Calculated properties

| Formula | System | Theory | Remark | Result |
|---|---|---|---|---|
| a free-standing (101) film of 5 cation layers cut from tetragonal (P42/nmc) HfO2 | indexed on a 3.6 × 3.6 × 5.2 Å cell, with 1 NH3 taken up on each face per 45 Å² cell | r2SCAN on r2SCAN+rVV10 geometries | not checked against measurements; it may have no barrier to the lower form; only metastable | surface energy (mean of both faces, relative to the crystal and free NH3 at 0 K) 0.8 J/m2; energy relative to the bulk monoclinic (P21/c) phase and free NH3 at 0 K 384.0 meV per cation; energy change from the bare film (per NH3 taken up, negative if favorable) -1.307 eV |
| non-crystalline In–Ga–Zn oxide with [In]:[Ga]:[Zn] = 2:1:1 | O atom (bonded to 1 In and 3 Zn; 3.91 Å from the defect) at an O vacancy (charge 0; the missing O was bonded to 1 In, 1 Ga and 2 Zn; nearest metals In at 1.5 Å, Ga at 1.8 Å, Zn at 1.8 Å, Zn at 2.8 Å and Ga at 3.7 Å) | HSE06 on r2SCAN geometries | such values missed their lab check; a learned potential made the glass; the sign means little, as η is near 1 | quadrupole coupling C_Q of ¹⁷O -1.89 MHz |
| am-InGaZnO4 | O atom (bonded to 2 In and 1 Zn; 3.92 Å from the defect) at interstitial H (charge +1; as a hydroxyl; nearest metals In at 2.5 Å, In at 2.7 Å, Ga at 2.7 Å, Ga at 2.9 Å and In at 3.1 Å) | r2SCAN | not checked against measurements; a learned potential made the glass; without the cell's charged background, about 0.2 eV higher per unit of positive charge; with the core hole its sign may differ | initial-state O 1s binding-energy shift (relative to its element's mean in the defect-free film) -0.12 eV; initial-state O 1s binding-energy shift (relative to the same atom without the defect) 0.23 eV |
| the aqueous cleavage of the Si-O bond of SiF3-OSi(OH)3 (a cluster model of SiO2) by water (helped by NH3) | 3 further explicit waters, etchant at 1 mol/L, associative path | LC-ωPBE-D3(BJ)/SMD//B3LYP-D4 | this method missed its lab check | Gibbs energy of the third intermediate relative to the separated reactants (adduct, 25 °C) -27.4 kJ/mol; Gibbs energy of the fourth transition state relative to the separated reactants (3 H transfers, 25 °C) 7.0 kJ/mol; Gibbs energy of the fourth intermediate relative to the separated reactants (adduct, 25 °C) -0.1 kJ/mol; Gibbs energy of the fifth transition state relative to the separated reactants (Si-O breaks, 25 °C) 8.7 kJ/mol; Gibbs energy of the product complex relative to the separated reactants (25 °C) -45.2 kJ/mol |